Simulation summary

With HSE06, we obtain for an iridium substitutional on cobalt (Ir_Co) (site 4 of 4) in hexagonal Fe₂Co₃ intermetallic (space group P6̄m2) (16.7% Ir) a mean density of states in a window of roughly ±0.4 eV centred on EF of 0.490 states/eV per atom, a spin polarization ratio near the Fermi energy of -45.43 %, a net spin magnetization integrated over the cell of 22.98 μ_B and a maximum local spin moment of 3.241 μ_B. With r2SCAN+rVV10, we obtain for tetragonal Sc₄NiCu₃ intermetallic (space group P4/mmm) a mean density of states in a window of roughly ±0.4 eV centred on EF of 0.697 states/eV per atom. With r2SCAN, we obtain for a cobalt substitutional on zinc (Co_Zn) (4-fold site) in orthorhombic Sr₂Au₄Zn₃Ga intermetallic (space group C222) (1 in 9) a mean density of states in a window of roughly ±0.4 eV centred on EF of 0.405 states/eV per atom, a spin polarization ratio near the Fermi energy of -2.76 %, a net spin magnetization integrated over the cell of 1.874 μ_B and a maximum local spin moment of 2.036 μ_B. Calculations on tetragonal MgCuIn₄ intermetallic (space group I4/mcm) with PBEsol yield a mean density of states in a window of roughly ±0.4 eV centred on EF of 0.301 states/eV per atom. Calculations on neutral antisite niobium on the iridium sublattice (Nb_Ir) in cubic NbIrNi₄ intermetallic (space group F4̄3m) (24-atom cell) with r2SCAN yield a mean density of states in a window of roughly ±0.4 eV centred on EF of 0.997 states/eV per atom. With r2SCAN, we obtain for cubic Gd₃GaO (gadolinium gallium oxide) (space group Pm3̄m) a mean density of states in a window of roughly ±0.4 eV centred on EF of 0.611 states/eV per atom, a spin polarization ratio near the Fermi energy of 23.09 % and a maximum local spin moment of 6.984 μ_B. With optB88-vdW, we obtain for Zr2TiMo3N6 (space group P312) a mean density of states in a window of roughly ±0.4 eV centred on EF of 0.358 states/eV per atom. Calculations on a neutral tin vacancy (V_Sn) in rhombohedral Sc₄Ru₂GaSn intermetallic (space group R3̄m) (32-atom cell) with r2SCAN yield a mean density of states in a window of roughly ±0.4 eV centred on EF of 0.498 states/eV per atom. With PBEsol+U, we obtain for neutral antisite scandium on the barium sublattice (Sc_Ba) (site 2 of 2) in trigonal Ba₃ScFe₂O₉ (barium scandium iron oxide) (space group P3̄m1) (30-atom cell) a mean density of states in a window of roughly ±0.4 eV centred on EF of 0.393 states/eV per atom, a spin polarization ratio near the Fermi energy of 30.13 %, a net spin magnetization integrated over the cell of 15.33 μ_B and a maximum local spin moment of 4.231 μ_B. Calculations on a silicon substitutional on oxygen (Si_O) (6-fold site) in tetragonal perovskite SrRuO₃ (space group I4/mcm) (1 in 24) with HSE06 yield a mean density of states in a window of roughly ±0.4 eV centred on EF of 0.036 states/eV per atom, a spin polarization ratio near the Fermi energy of -94.74 %, a net spin magnetization integrated over the cell of 14 μ_B and a maximum local spin moment of 1.277 μ_B. With BEEF-vdW, we obtain for a neutral Pd interstitial in CaPd4Al6 (space group P-6m2) (33-atom cell) a mean density of states in a window of roughly ±0.4 eV centred on EF of 0.329 states/eV per atom. Calculations on cubic LiAl₃Cu₁₂ intermetallic (space group Im3̄m) with PBEsol yield a mean density of states in a window of roughly ±0.4 eV centred on EF of 0.300 states/eV per atom and an energy of mixing ΔE_mix (reference states: LiCu₃ and AlCu₃, both in space group Pm3̄m) of -11.16 meV per atom. Calculations on a neutral tungsten vacancy (V_W) in trigonal NbWSi₂C₄ (space group P3m1) (32-atom cell) with r2SCAN+SOC yield a mean density of states in a window of roughly ±0.4 eV centred on EF of 0.261 states/eV per atom. Calculations on a silicon substitutional on aluminum (Si_Al) (site 1 of 3) in tetragonal InAl₅ intermetallic (space group P4/mmm) (1 in 20) with r2SCAN yield a mean density of states in a window of roughly ±0.4 eV centred on EF of 0.372 states/eV per atom. Calculations on U4B3C5 (space group Pmm2) with SCAN yield a mean density of states in a window of roughly ±0.4 eV centred on EF of 1.121 states/eV per atom. Calculations on cubic GaFe₃N₄ (gallium iron nitride) (space group P4̄3m) with HSE06 (remark: doubtful: a missing or small moment may come from starting with too little spin, or none) yield a mean density of states in a window of roughly ±0.4 eV centred on EF of 0.155 states/eV per atom.